Within DFT (r2SCAN), Cu₂ZnHfSe₄ (I-42m, #121) (remark: doubtful) is found to have a me* of 0.58 mₑ.
Within TASK, Hf₃S₄Se₂ (Cm, #8) (remark: doubtful) is found to have a me* of 0.62 mₑ.
Within DFT (LDA), K₂TeO₄ (I4/mmm, #139) is found to have a me* of 0.61 mₑ.
BaTiF₆ (Fm-3m, #225) was studied in MVS (remark: doubtful), where its me* equals 5.94 mₑ.
BaIn₂Te₂Se₂ (C2, #5) was studied in BEEF-vdW, where its me* equals 0.33 mₑ.
YSc2In2N5 (R-3m) was studied in DFT (PBEsol), where its me* equals 0.57 mₑ.
AlInWO₆ (P312, #149) was studied in DFT (LDA), where its me* equals 0.95 mₑ.
Cd₂Si₂P₃As (C2, #5) was studied in DFT (r2SCAN), where its me* equals 0.34 mₑ.
LiNa₂AgI₄ (I-42m, #121) was studied in DFT (LDA), where its me* equals 0.31 mₑ.
CaMg₃AsSe₂Cl (Immm, #71) was studied in MVS, where its me* equals 0.36 mₑ.
Within DFT (r2SCAN), CaSn₂S₃ (I4/mmm, #139) is found to have a me* of 0.16 mₑ.
CsRbNa₂Cd₂O₄ (Cm, #8) was studied in DFT (LDA), where its me* equals 0.28 mₑ.